Simulation summary

Lu6TeO12 (R-3) by PET-OMat-S (machine-learned potential) -> cell volume per atom 12.9 A^3/atom
Ag₆Si₂O₇ (silver pyrosilicate) (P2/c) by SevenNet-0 (machine-learned potential) -> heat of formation -1.15 eV per atom
Rb2K2Zn2SnSi (Amm2) by r²SCAN -> calculated Eg (direct) 0.752 eV
ScOI (scandium oxyiodide) (C2/m), -3% equibiaxial strain in (100) by PET-MAD-S 1.6+D3(BJ) (machine-learned potential) -> elastic strain energy 21.20 meV/atom, average in-plane stress (σxx + σyy)/2 (tensile > 0) -5.406 GPa
orthorhombic zinc silicon nitride (Pna2₁) by HSE -> electron effective mass 0.35 m₀
ScNi₂Zn (P4/mmm) by r2SCAN+rVV10 -> average DOS within approximately ±0.2 eV of the Fermi level 0.423 states/eV per atom, average Fermi velocity 4.667 10⁵ m/s
ilmenite-type zinc metatitanate (R3̄), under uniaxial strain of -0.5% in the [0001] direction by revTPSS -> electron effective mass 3.07 m₀
MgGa₂Te₄ (C2) by revTPSS -> total energy with respect to the I4̄2m-ordered phase -20.38 meV/atom
C₇H₃ClN₂O₂ (P1̄), at 3 gigapascals by DD-PBE0 -> calculated band gap Eg 4.68 eV
Ag₂HgSiS₄ (Pmn2₁) by PBE0 -> calculated Eg (direct) 2.418 eV, median of the optical transition energies 7.428 eV
Ba₃Zn₂Ge₂ (Immm) by GGA-PBEsol -> average DOS within approximately ±0.2 eV of the Fermi level 0.601 states/eV per atom, polycrystalline shear modulus in the Voigt-Reuss-Hill approximation 15.87 GPa, Hill-averaged Young's modulus 41.20 GPa, Hill-averaged Poisson ratio 0.298, speed of sound (longitudinal, polycrystalline) 3.164 km/s, isotropic aggregate VS 1.697 km/s
Cu3Co2PtNi2 (Fmmm) by GGA-PBEsol -> bulk modulus B 208 GPa
Fe₃Co₄Ni₅ (Pmm2), +1.5% equibiaxial strain in (001) by PET-OMat-S (machine-learned potential) -> cell volume per atom 11.1 A^3/atom
NiCuGaAl (F-43m) by HSE -> bulk modulus B 146 GPa
D022-Mn₃Ga by MACE-MPA-0 (machine-learned potential) (remark: not the ground state; doubtful: it relaxed to a cell whose proportions differ from the given one's by over 8%) -> heat of formation -0.06 eV per atom
HfZr (P6̄m2), +1% equibiaxial strain in (0001) by r²SCAN -> lowest optical phonon frequency at Γ (imaginary shown as negative) 95.14 1/cm
MnAl₂TiO₆ (R3), (0001) in-plane biaxial strain of +1%, no out-of-plane cell relaxation by r²SCAN (remark: not the ground state) -> largest local magnetic moment (spin contribution) 4.245 Bohr magnetons, elastic strain energy 3.358 meV/atom, average in-plane stress (σxx + σyy)/2 (tensile > 0) 5.552 GPa
AlGa₄NSb₄ (R3m) by MS1 -> average DOS within approximately ±0.2 eV of the Fermi level 0.107 states/eV per atom
Ni5Cu7 (P3m1), +2.4% biaxial strain in the (0001) plane by GGA-PBEsol -> cell volume per atom 11.3 A^3/atom
Zr3PtS6Se2 (P3m1) by LDA -> calculated band gap Eg 0.26 eV
Al₃GaP₄S₁₂Se₄ (P1), +0.5% equibiaxial strain in (001) by HSE -> calculated band gap Eg 3.12 eV
VAu₂ (P6/mmm), fixed NbAu₂ cell by r²SCAN (remark: doubtful) -> polycrystalline shear modulus in the Voigt-Reuss-Hill approximation 26.23 GPa, Hill-averaged Young's modulus 72.97 GPa, elastic tensor component C11 168.6 GPa, elastic tensor component C12 135.4 GPa, elastic tensor component C13 35.25 GPa, elastic tensor component C33 256.7 GPa
antiperovskite Ca₃SnO by PBE0 -> calculated band gap Eg 1.10 eV
Ta4Ti3 (P6/mmm) by GGA-PBEsol (remark: doubtful: the cell is unstable against strain in DFT) -> polycrystalline shear modulus in the Voigt-Reuss-Hill approximation 25.68 GPa, Hill-averaged Young's modulus 73.15 GPa, elastic tensor component C11 186.1 GPa, elastic tensor component C12 130.7 GPa, elastic tensor component C13 144.6 GPa, elastic tensor component C33 270.8 GPa